First-principles data

r2SCAN+rVV10 run on C12H12Cl4Cu2N6 [C2/c], (001) surface, ending in H over CH, H (out of CuH), C (out of C2H), C, Cl, N, C, CH (out of C2H), Cu (out of CuH), C and NH2Cl, from the bulk band edges finished: ionization potential (IP) = 5.16 eV
r2SCAN meta-GGA run on (101) scheelite-type lutetium orthovanadate surface [I4₁/a, tetragonal], outermost layer Lu, subsurface O, from the bulk band edges finished: ionization potential (IP) = 6.32 eV
r2SCAN meta-GGA run on (110) ordered AlSb₀.₁₂₅As₀.₈₇₅ surface [F4̄3m, cubic], outermost layer Al₄SbAs₃, subsurface Al₄As₄, from the bulk band edges finished: ionization potential (IP) = 5.42 eV
HSE06 hybrid DFT run on (111̄) Mn₃Zn₃O₈ surface [C2/m, monoclinic], outermost layer a half-occupied layer of Zn, subsurface 2 O, from the bulk band edges finished: ionization potential (IP) = 5.69 eV